Simulation summary

Task: estimate the r2SCAN result for Bi2WO6 [C2/m].
Answer: electronic permittivity by r2SCAN 6.14

Task: estimate the r2SCAN result for LiZnCl3 [Cmc21].
Answer: electronic permittivity by r2SCAN 2.78

Task: estimate the r2SCAN result for K6ZnS4 [P63mc].
Answer: electronic permittivity by r2SCAN 3.38

Q: What does r2SCAN give for half-Heusler YPdSb?
A: The electronic permittivity by r2SCAN is 15.69.